{"compound": "Si5C2Ge3", "space_group": "Cm", "system": "As substituting for Ge (site 2 of 3), 1 in 9", "method": "r²SCAN", "substitutional energy [eV]": 0.00}
{"compound": "NaTlGeF6", "space_group": "F-43m", "method": "PET-MAD-S 1.6 (machine-learned potential)", "lowest optical phonon frequency at Γ (imaginary shown as negative) [cm-1]": 73.92}
{"compound": "Al₃P₂As", "space_group": "Cm", "method": "MACE-MPA-0 (machine-learned potential)", "isotropic shear modulus μ (Hill approximation) [GPa]": 41.28, "Hill Young's modulus EH [GPa]": 107.9, "ω_max(Γ) of the simulation cell [cm-1]": 427.4}
{"compound": "K3AuGe4", "space_group": "Pmmn", "system": "(100) surface, 6.6 Å film", "method": "PET-OMAD-S (machine-learned potential)", "surface energy γ [J m-2]": 0.28}